DFT results

We ran harmonic transition-state theory on rev-vdW-DF2 on the reaction Ru(dmpd)2* → Ru(CH3C(CH)CHC(CH2)CH3)(dmpd)* + H* on Ru(10-15) precovered with 11.8 H per nm² (1.69 nm² cell, dmpd: 2,4-dimethylpentadienyl) (remark: this method missed its lab check on clean surfaces' barriers; an adsorbed state may be short-lived; may be too fast, as any rise to the separated fragments isn't counted) and found that its log₁₀ of the forward rate constant k<sub>f</sub> (s⁻¹) at 200 °C is 13.0, its log₁₀ of the forward rate constant k<sub>f</sub> (s⁻¹) at 300 °C is 13.1 and its log₁₀ of the forward rate constant k<sub>f</sub> (s⁻¹) at 400 °C is 13.1. When the reaction Rh(acac)(cod)* → Rh(cyclo[CH2CH2CHCHCH2CHCHCH])(acac)* + H* on Rh(211) precovered with 5.6 CH3 per nm² (1.78 nm² cell, acac: acetylacetonate, cod: 1,5-cyclooctadiene) is calculated with harmonic transition-state theory on optB88-vdW//rev-vdW-DF2 (remark: the same calculation in rev-vdW-DF2 missed its lab check on clean surfaces' barriers; may be too fast, as any rise to the separated fragments isn't counted), the log₁₀ of the forward rate constant k<sub>f</sub> (s⁻¹) at 200 °C is 0.2, the log₁₀ of the forward rate constant k<sub>f</sub> (s⁻¹) at 300 °C is 2.3, the log₁₀ of the forward rate constant k<sub>f</sub> (s⁻¹) at 400 °C is 3.8 and the log10 of the reactive sticking probability at 300 °C, assuming no blocking by the layer is -7.6. We ran harmonic transition-state theory on r²SCAN+rVV10//rev-vdW-DF2 on the reaction Ir(hfac)(CO)2* + O* → Ir(CO)2* + CF3C(O)2CHC(CF3)O* on Ir(211) precovered with 5.5 O per nm² (1.82 nm² cell, hfac: hexafluoroacetylacetonate) (remark: the same calculation in rev-vdW-DF2 missed its lab check on clean surfaces' barriers; the layer rearranges into a higher form than its reference, and a lower one may exist; the barrier may be too high, as the path starts above the reactants' lowest state; the search may have missed a lower arrangement of the layer; the barrier may be too low, as DFT didn't follow the whole path; DFT didn't follow the whole path; may be too fast, as any rise to the separated fragments isn't counted) and found that its log10(k<sub>f</sub>/s⁻¹) at 200 °C, per site at unit coverages is -0.9, its log10(k<sub>f</sub>/s⁻¹) at 300 °C, per site at unit coverages is 1.6 and its log10(k<sub>f</sub>/s⁻¹) at 400 °C, per site at unit coverages is 3.4.